| compound | symmetry | system | method | remark | result |
|---|---|---|---|---|---|
| ordered Sn0.5Si0.125Ge0.375 | Pmm2, no. 25 | - | HSE06 | doubtful: it includes the strain energy of another functional's geometry | heat of formation 0.1 eV/atom |
| ScNiGa | P-62m, no. 189 | - | LDA | - | density of electronic states g(E) within roughly 0.2 eV on either side of the Fermi level 0.744 states/eV per atom |
| Sr2Ga2Bi | Cmmm | +3% biaxial strain in the (001) plane | HSE06 | - | density of electronic states g(E) within roughly 0.2 eV on either side of the Fermi level 0.426 states/eV per atom; energy difference ΔE with respect to the unstrained lattice 9.683 meV per atom; half-trace of the in-plane stress tensor (compression negative) 1.456 GPa |
| SiSeS | Pbcm, no. 57 | Pbcm order with 67% unlike pairs | HSE06+D3 | - | calculated direct band gap 3.706 eV; total energy with respect to the Pbcm configuration with 33% unlike-atom pairs 0.807 meV per atom |